| Compound | Space group | Case | Method | Remark | Isotropic ¹⁷O hyperfine coupling a [MHz] | Axial ¹⁷O hyperfine coupling b (A∥ = a + 2b) [MHz] | Quadrupole coupling eQVzz/h of ¹⁷O [MHz] | Field-gradient asymmetry η | Net spin on the atom (in its Voronoi cell) [electrons] | Net s spin on the atom (in its PAW sphere) [electrons] |
|---|---|---|---|---|---|---|---|---|---|---|
| α-quartz SiO2 | P3221 | S on O's site next to interstitial Cu, charge 0, spin 1/2, about C1 symmetry, nucleus: O with 2 Si at 1.61 to 1.63 Å, 3.4 Å from the atom with the most spin | HSE06 | this charge is never the stable one | -11.2 | -2.78 | -5.31 | 0.32 | 0.017 | 0.001 |